{"formula": "Ni₅Zr", "sg": "#191", "xc": "DFT (r2SCAN)", "resistivity times mean free path along worst axis [×10⁻¹⁶ Ω m²]": 11.7, "spin polarisation of current [%]": 2}
{"formula": "Al₂CuLi₂", "sg": "#166", "xc": "DFT (r2SCAN)", "resistivity times mean free path along worst axis [×10⁻¹⁶ Ω m²]": 17.2}
{"formula": "CaZrPd2", "sg": "P4/mmm", "xc": "DFT (r2SCAN)", "resistivity times mean free path along worst axis [×10⁻¹⁶ Ω m²]": 15.3}
{"formula": "Ti₂ScBa₃O₉", "sg": "#164", "xc": "DFT (r2SCAN)", "resistivity times mean free path along worst axis [×10⁻¹⁶ Ω m²]": 80.1, "spin polarisation of current [%]": -100}
{"formula": "Al₈RhCo₂", "sg": "#71", "xc": "DFT (r2SCAN)", "resistivity times mean free path along worst axis [×10⁻¹⁶ Ω m²]": 31.0}
{"formula": "La₆As₂PSe₃", "sg": "#12", "xc": "r²SCAN+rVV10", "resistivity times mean free path along worst axis [×10⁻¹⁶ Ω m²]": 24.0}
{"formula": "Al₂Pt₂NiCoTi₂", "sg": "#115", "xc": "DFT (r2SCAN)", "resistivity times mean free path along worst axis [×10⁻¹⁶ Ω m²]": 21.3}
{"formula": "Rh₄Y₂Ge₃", "sg": "#64", "xc": "DFT (r2SCAN)", "resistivity times mean free path along worst axis [×10⁻¹⁶ Ω m²]": 34.0}
{"formula": "Ir₆LaSi₄", "sg": "#187", "xc": "DFT (r2SCAN)", "resistivity times mean free path along worst axis [×10⁻¹⁶ Ω m²]": 34.4}
{"formula": "Ni₂YTe₃", "sg": "#11", "xc": "DFT (r2SCAN)", "resistivity times mean free path along worst axis [×10⁻¹⁶ Ω m²]": 44.8}
{"formula": "VFeSe₄", "sg": "#8", "xc": "r²SCAN+rVV10", "resistivity times mean free path along worst axis [×10⁻¹⁶ Ω m²]": 108, "spin polarisation of current [%]": 18}
{"formula": "CoScP", "sg": "#62", "xc": "DFT (r2SCAN)", "resistivity times mean free path along worst axis [×10⁻¹⁶ Ω m²]": 45.7, "spin polarisation of current [%]": 20}
{"formula": "In₃TiSc₁₂", "sg": "#123", "xc": "DFT (r2SCAN)", "resistivity times mean free path along worst axis [×10⁻¹⁶ Ω m²]": 54.7, "spin polarisation of current [%]": 44}
{"formula": "Al₂Ga₉Ca₃", "sg": "#71", "xc": "DFT (r2SCAN)", "resistivity times mean free path along worst axis [×10⁻¹⁶ Ω m²]": 17.6}
{"formula": "Pt₃PdSc₄", "sg": "#123", "xc": "DFT (r2SCAN)", "resistivity times mean free path along worst axis [×10⁻¹⁶ Ω m²]": 9.02}
{"formula": "Ni₃W", "sg": "#59", "xc": "DFT (r2SCAN)", "resistivity times mean free path along worst axis [×10⁻¹⁶ Ω m²]": 21.3}